Calculated properties

A two-dimensional crystal of SnGeSe4 (space group P2/m) (layer number N = 1) was studied in r²SCAN+D3(BJ), where its ionization energy equals 6.08 eV.

Within PBEsol, the (111) surface of diamond cubic Si (space group Fd-3m) (9.4 Å film, hydrogen-capped) is found to have an ionization energy of 4.78 eV.

Within PBE, the (110) facet of zincblende cadmium selenide (space group F-43m) (t_film = 8.6 Å) is found to have an ionization energy of 5.63 eV. In experiments on CdSe (phase not stated), the ionisation energy is 6.62 eV (single crystal, (110) face, 1x1 surface).

The (11-20) facet of rhombohedral bismuth (t_film = 6.9 Å) was studied in r²SCAN+rVV10, where its ionization energy equals 4.66 eV.

Within LDA, a two-dimensional crystal of GeBiSbTe4 (space group R3m) (layer number N = 1) (remark: doubtful) is found to have an ionization energy of 4.56 eV.

Within PBE0@PBE, a two-dimensional crystal of In3Ga3Se5Te (space group Cm) (2 ML) (remark: doubtful) is found to have an ionization energy of 5.97 eV.

Within PBE, the (11-20) facet of InAlSb2 (space group P3m1) (t_film = 6.8 Å) is found to have an ionization energy of 4.95 eV.

Within r²SCAN+rVV10, a sheet of InTe (space group P63/mmc) (1 layer) is found to have an ionization energy of 5.70 eV.